First-principles data

## Cl6 Cs2 K1 Lu1 (space group Fm3̄m, No. 225)
TPSS results
remark: doubtful: the result may have an error that comes from the set-up or the analysis
formation enthalpy: -2.22 eV atom⁻¹

## At4 Ca4 Cl3 F1 (space group I4̄2m, No. 121)
rVV10 results
average volume per atom: 30.2 Å^3/atom

## Co1 Cu6 Ni2 Pt3 (space group C2/m, No. 12)
r2SCAN results
average volume per atom: 12.6 Å^3/atom

## BaBeSbH (space group P3m1), on the lattice of SrBeSbH
r2SCAN0 results
calculated energy band gap: 2.69 eV